Calculated properties

cubic AlFe3 in Fm-3m by r²SCAN => colour CIELAB (a*) -2, colour CIELAB (b*) 7, colour CIELAB (C*) 7
CdC2H3PO3·H2O in Pmn21, electrons by HSE06 with spin–orbit coupling => Seebeck coefficient at 300 K (doping 1e+19 per cm³) -344 μV/K, Seebeck coefficient at 300 K (doping 1e+20 per cm³) -162 μV/K
trigonal BiCl6HgTl in P-31c by r²SCAN+rVV10 => field gradient Vzz (Hg) 0.027 ×10²¹ V/m², field gradient's asymmetry (Hg) 0.00, quadrupole coupling size (Hg) 0.253 MHz, highest NQR line (Hg) 0.126 MHz
rhombohedral In2O6SnZn in R3 by r²SCAN => hole polaron mass 12 m_e